Computed values

Formula	Symmetry	Case	Method	Result
Cu9Pd2Li	P-3m1	-	r2SCAN+rVV10	density of states N(E) averaged over approximately EF ± 0.4 eV 0.300 states/eV per atom
Ge5C	P21	+4.5% uniaxial strain along [010]	MS2	density of states N(E) averaged over approximately EF ± 0.4 eV 0.191 states/eV per atom
Co4W2NbZrTa4	Amm2	+0.75% (001) biaxial strain	LDA	density of states N(E) averaged over approximately EF ± 0.4 eV 0.966 states/eV per atom
ZrRu2Ge	P4/mmm	-	PBEsol	density of states N(E) averaged over approximately EF ± 0.4 eV 0.244 states/eV per atom; highest zone-center phonon frequency of the computed cell 275.7 cm-1
Sc6AsPS4	C2/m	-	r2SCAN	density of states N(E) averaged over approximately EF ± 0.4 eV 0.438 states/eV per atom; highest zone-center phonon frequency of the computed cell 340.4 cm-1; mixing energy relative to Sc3AsS2 and Sc3PS2 in the P-3m1 structure 1.196 meV per atom
GeTeSe	P3m1	-	optB88-vdW	density of states N(E) averaged over approximately EF ± 0.4 eV 0.582 states/eV per atom
PtRh2ScB	P4/mmm	-	LDA	density of states N(E) averaged over approximately EF ± 0.4 eV 0.153 states/eV per atom
Rh4Ni2AlIn5	I4/mmm	-	PBEsol	density of states N(E) averaged over approximately EF ± 0.4 eV 0.442 states/eV per atom; Hill shear modulus 59.78 GPa; modulus of elasticity (Hill average) 160.1 GPa; C11 255.3 GPa; C12 103.4 GPa; C13 143.2 GPa
Bi3Y3La3Te2Se	Cm	P = 1 GPa	r2SCAN	density of states N(E) averaged over approximately EF ± 0.4 eV 0.459 states/eV per atom
Ti3SiN2	P63/mmc	on the lattice of Ti3GeN2	HSE06	density of states N(E) averaged over approximately EF ± 0.4 eV 0.314 states/eV per atom
Ag2Nb	P6/mmm	-	rSCAN	density of states N(E) averaged over approximately EF ± 0.4 eV 0.364 states/eV per atom
MgLaScCd	Imm2	-	SG4	density of states N(E) averaged over approximately EF ± 0.4 eV 1.071 states/eV per atom